{"compound": "cubic sodium strontium arsenide (NaSrAs)", "space_group": "F-43m", "system": "(110) surface plane, thickness t = 15.1 Å", "method": "rVV10", "remark": "doubtful: it includes the strain energy of another functional's geometry", "surface formation energy [J/m2]": 0.6}
{"compound": "trigonal La2Pt3NiIn2 intermetallic", "space_group": "P3m1", "system": "(11-20) surface plane, thickness t = 11.4 Å", "method": "PET-OMat-S (machine-learned potential)", "surface formation energy [J/m2]": 0.9}
{"compound": "trigonal WCo4Al intermetallic", "space_group": "P-3m1", "system": "(10-10) surface plane, thickness t = 12.0 Å", "method": "r2SCAN meta-GGA", "surface formation energy [J/m2]": 2.4}
{"compound": "Cr4SnS8", "space_group": "F-43m", "system": "(001) surface, 10.0 Å film", "method": "TM", "remark": "doubtful: it includes the strain energy of another functional's geometry", "surface formation energy [J/m2]": -0.5}
{"compound": "rhombohedral SrCaRhGa intermetallic", "space_group": "R3m", "system": "(11-20) surface plane, thickness t = 6.4 Å", "method": "DFT (PBEsol)", "surface formation energy [J/m2]": 0.8}
{"compound": "In5Sn6", "space_group": "C2/m", "system": "(110) surface, 5.4 Å film", "method": "PET-OMAD-S (machine-learned potential)", "surface formation energy [J/m2]": 0.4}
{"compound": "CdZn4S2Te3", "space_group": "Cm", "system": "(010) surface, 8.3 Å film", "method": "PET-OMat-S (machine-learned potential)", "surface formation energy [J/m2]": 0.2}
{"compound": "trigonal NiAgBi2 intermetallic", "space_group": "P-3m1", "system": "(11-20) surface plane, thickness t = 12.9 Å", "method": "DFT-LDA", "surface formation energy [J/m2]": 1.0}
{"compound": "orthorhombic magnesium antimonide (Mg5Sb)", "space_group": "Cmmm", "system": "(100) surface plane, thickness t = 8.9 Å", "method": "r²SCAN+D3(BJ)", "surface formation energy [J/m2]": 0.8}
{"compound": "tetragonal chromium silicide (Cr3Si4)", "space_group": "I4/mmm", "system": "(110) surface plane, thickness t = 6.4 Å", "method": "PET-OMat-S (machine-learned potential)", "surface formation energy [J/m2]": 1.8}
{"compound": "(11-20) trigonal Cd3S2Te surface", "space_group": "P3m1", "system": "thickness t = 10.7 Å", "method": "Stillinger-Weber (force field)", "surface formation energy [J/m2]": 0.7}
{"compound": "Ga2Al3As2Sb3", "space_group": "R3m", "system": "(11-20) surface, 6.3 Å film", "method": "r2SCAN meta-GGA", "surface formation energy [J/m2]": 0.7}
{"compound": "trigonal lanthanum bismuth sulfide (La3Bi2S)", "space_group": "P-3m1", "system": "(11-20) surface plane, thickness t = 8.9 Å", "method": "DFT (PBEsol)", "surface formation energy [J/m2]": 0.9}
{"compound": "RbCuO2", "space_group": "C2/c", "system": "(100) surface, 6.4 Å film", "method": "DFT (PBEsol)", "surface formation energy [J/m2]": 0.3}
{"compound": "trigonal magnesium scandium tin oxide (MgSc2SnO6)", "space_group": "P-3m1", "system": "(10-10) surface plane, thickness t = 5.8 Å", "method": "HSE06 hybrid DFT", "surface formation energy [J/m2]": 0.8}
{"compound": "cubic NbRuNiAl intermetallic", "space_group": "F-43m", "system": "(110) surface plane, thickness t = 6.4 Å", "method": "r2SCAN meta-GGA", "surface formation energy [J/m2]": 2.0}
{"compound": "Ir3Ni", "space_group": "I4/mmm", "system": "(100) surface, 3.7 Å film", "method": "DFT (PBEsol)", "surface formation energy [J/m2]": 3.1}
{"compound": "hexagonal scandium titanium boride (Sc2TiB6)", "space_group": "P6/mmm", "system": "(10-10) surface plane, thickness t = 4.6 Å", "method": "HSE06 hybrid DFT", "remark": "doubtful: it includes the strain energy of another functional's geometry", "surface formation energy [J/m2]": 3.1}
{"compound": "Ti4GeSi", "space_group": "P4/mcc", "system": "(101) surface, 9.6 Å film", "method": "N12", "remark": "doubtful: it includes the strain energy of another functional's geometry", "surface formation energy [J/m2]": 2.3}
{"compound": "Ta2RuPt", "space_group": "C2/m", "system": "(001) surface, 9.7 Å film", "method": "PET-OMat-S (machine-learned potential)", "surface formation energy [J/m2]": 2.1}
{"compound": "(100) beta-RbCrCl3 surface", "system": "thickness t = 12.0 Å", "method": "DFT-LDA", "remark": "not the ground state; doubtful: it includes the strain energy of another functional's geometry", "surface formation energy [J/m2]": 0.2}
{"compound": "rhombohedral gold indium antimonide (Au3In3Sb)", "space_group": "R-3", "system": "(11-20) surface plane, thickness t = 8.3 Å", "method": "r2SCAN meta-GGA", "surface formation energy [J/m2]": 0.3}
{"compound": "monoclinic niobium selenide (Nb2Se)", "space_group": "C2/m", "system": "(100) surface plane, thickness t = 6.9 Å", "method": "DFT (PBEsol)", "surface formation energy [J/m2]": 1.1}
{"compound": "rhombohedral rubidium erbium oxide (RbErO2)", "space_group": "R-3m", "system": "(11-20) surface plane, thickness t = 5.2 Å", "method": "MACE-MPA-0+D3(BJ) (machine-learned potential)", "surface formation energy [J/m2]": 1.2}
{"compound": "Zn3S2Te", "space_group": "P63mc", "system": "(10-10) surface, 6.8 Å film", "method": "MACE-MPA-0 (machine-learned potential)", "surface formation energy [J/m2]": 0.4}
{"compound": "orthorhombic NbCoAl intermetallic", "space_group": "Pnma", "system": "(100) surface plane, thickness t = 9.0 Å", "method": "r²SCAN+rVV10", "surface formation energy [J/m2]": 2.8}
{"compound": "orthorhombic tantalum iridium silicide (TaIrSi)", "space_group": "Pnma", "system": "(110) surface plane, thickness t = 4.9 Å", "method": "DFT (PBEsol)", "surface formation energy [J/m2]": 2.6}
{"compound": "cubic manganese rhodium telluride (MnRhTe)", "space_group": "F-43m", "system": "(110) surface plane, thickness t = 6.4 Å", "method": "WC", "remark": "doubtful: it includes the strain energy of another functional's geometry", "surface formation energy [J/m2]": 1.1}
{"compound": "orthorhombic neptunium silicide (NpSi)", "space_group": "Cmcm", "system": "(001) surface plane, thickness t = 6.8 Å", "method": "HSE06 hybrid DFT", "remark": "doubtful: it includes the strain energy of another functional's geometry", "surface formation energy [J/m2]": 1.3}
{"compound": "rhombohedral Ru4Ir intermetallic", "space_group": "R-3m", "system": "(10-11) surface plane, thickness t = 6.9 Å", "method": "PET-MAD-S 1.6 (machine-learned potential)", "surface formation energy [J/m2]": 3.0}
{"compound": "monoclinic Ag6Al intermetallic", "space_group": "C2/m", "system": "(001) surface plane, thickness t = 6.3 Å", "method": "DFT (PBEsol)", "surface formation energy [J/m2]": 1.2}
{"compound": "trigonal zirconium niobium molybdenum nitride (ZrNb2MoN4)", "space_group": "P3m1", "system": "(11-20) surface plane, thickness t = 4.5 Å", "method": "DFT (PBEsol)", "surface formation energy [J/m2]": 2.4}